Simulation summary

monoclinic (P21/c) Hf0.5Zr0.5O2 with Sr on 3.12% of the cation sites and compensating vacancies on 1.56% of the O sites, clamped to the polar phase's (001) plane at -3% biaxial strain, in its own lowest orientation, one quasi-random Zr16Hf15SrO63 cell by DFT-LDA (remark: not checked against measurements) -> theoretical energy band gap (counting any defect levels) 3.72 eV